According to Stillinger-Weber (force field), Cd2Hg3Te5 [R3m] (-3% biaxial strain in the (0001) plane) has an atomic volume of 32.6 Å3/atom. At the r2SCAN+D3(BJ) level, monoclinic PtSeSO$_{8}$ [Cm] shows a maximum first-shell bond length around oxygen of 1.717 angstrom.